MACE-MPA-0 (machine-learned potential) run on InGaAs2 (P3m1), +1.6% biaxial strain in the (0001) plane, other dimensions held finished: lowest optical phonon at the zone centre (negative if imaginary) = 40.34 cm⁻¹
GGA-PBE run on tetragonal calcium zirconate (#99) finished: lowest optical phonon at the zone centre (negative if imaginary) = 75.77 cm⁻¹